Crystal & Space group & measured & Method & Result \\
\hline
orthorhombic MnFe₂O₄ & Cmcm & MnFe2O4 (spinel, Fd-3m): saturation moment per atom = 0.714 μB & r2SCAN+U & magnetization M 0.0 μ_B/atom \\
orthorhombic Nb₂Fe & Pmmm & - & PBEsol & shear modulus 55 GPa; Young's modulus 152 GPa \\